Calculated properties

r²SCAN+rVV10 gives the reaction O-H* + Ge(OMe)4 → O-Ge(OMe)3* + MeOH (first ligand exchange) on hydroxylated α-Al2O3(0001) surface with 15.3 nm⁻² of bridging OH (simulation box cross-sectional area: 1.37 nm2) a product bond length r(Ge–O) for the newly formed bond of 1.72 Å. r²SCAN+rVV10 gives the etch step (*Ge)3GeH + MeOH(g) → (*Ge)3Ge(OCH3) + H2(g) (MeOH replacing H) on Ge(111) surface with each topmost Ge atom bonded to one H atom (simulation box with 1.25 nm² in-plane area) a r(Ge–O) (newly formed bond, product) of 1.80 Å.